When anatase-phase TiO$_{2}$ ((100) film at -1% biaxial strain, space group Imma) is calculated with LDA (remark: not checked against measurements), the ΔE$_{strain}$ relative to the unstrained structure is 6.8 meV per formula unit and the mean in-plane stress (positive for tension) is -3.4 GPa.